DFT results

ZnIn₂SiN₄ (space group Fmm2, no. 42) | MS2 | computed VBM–CBM gap: 0.9 eV